Simulation summary

With optB88-vdW on rev-vdW-DF2 geometries, we obtain for an ordered monolayer of the amine C6H7N (R-NH2 → RNH2*, R = phenyl) on clean Co(0001) (3.81 molecules per nm², 2 per cell) (remark: not checked against measurements; uncertain by about 0.2 μB) an adsorption-induced change in the spin magnetic moment of the ferromagnetic slab of -0.2 μB per molecule.